{"formula": "CaPd(BO3)2", "sg": "R-3", "xc": "DFT-r2SCAN", "remark": "without LO-TO splitting", "maximum zone-center phonon frequency (no LO-TO splitting) [cm⁻¹]": 1269}
{"formula": "rubidium potassium iridium hydride (RbK2IrH6)", "sg": "Fm-3m", "xc": "DFT-r2SCAN", "remark": "has imaginary modes; without LO-TO splitting", "maximum zone-center phonon frequency (no LO-TO splitting) [cm⁻¹]": 2145}
{"formula": "BaSrLaWO6", "sg": "P-1", "xc": "r2SCAN+U", "remark": "without LO-TO splitting", "maximum zone-center phonon frequency (no LO-TO splitting) [cm⁻¹]": 767}
{"formula": "K(IF5)2(HF2)", "sg": "I4/mcm", "xc": "DFT-r2SCAN", "remark": "has imaginary modes; without LO-TO splitting", "maximum zone-center phonon frequency (no LO-TO splitting) [cm⁻¹]": 1351}